| Crystal | Space group | observed | Method | Result |
|---|---|---|---|---|
| cubic Mg26FeO27 | Fm-3m, No. 225 | - | r2SCAN | D_calc 3.72 g/cc; energy relative to the most stable decomposition products 11 meV per atom; cohesive energy per atom 5.24 eV atom⁻¹ |
| LaMg2Ge2 | P4/mmm | - | r2SCAN | D_calc 4.92 g/cc; energy relative to the most stable decomposition products 16 meV per atom; cohesive energy per atom 3.65 eV atom⁻¹; total density of states (TDOS) at E_F 0.32 per eV per atom |
| β-Li3PO4 | Pmn21 | density = 2.46 g/cm³ (lithiophosphate, measured specific gravity) | r2SCAN | D_calc 2.51 g/cc; energy relative to the most stable decomposition products -151 meV per atom; cohesive energy per atom 5.02 eV atom⁻¹ |
| YCu26 | Fm-3m | - | PBEsol | D_calc 9.01 g/cc; total density of states (TDOS) at E_F 0.29 per eV per atom |